r2SCAN predicts that an O atom (bonded to 2 In, 1 Ga and 1 Zn at 1.85 to 2.22 Å) in a-InGaZnO$_4$ (cooling rate 3 K/ps) (quenched, defect-free, sample ID 4) (remark: such values missed their lab check; a learned potential made the glass) has a ¹⁷O QCC (C_Q) of -2.49 MHz and an electric-field-gradient (EFG) asymmetry η of 0.47.
HISS gives interstitial silicon in alpha-quartz SiO$_2$ [P3$_2$21] (net magnetization 1 μB (q = +3), 0 μB (q = +2)) (remark: one charge is never the lowest (negative U); an unsure charge correction; such barriers missed their lab check, and real ones can be far lower) a classical hole capture barrier at charge +2 from the configuration coordinate diagram of 0.00 eV and a Marcus barrier height for hole trapping at the defect with charge +2 of 0.00 eV.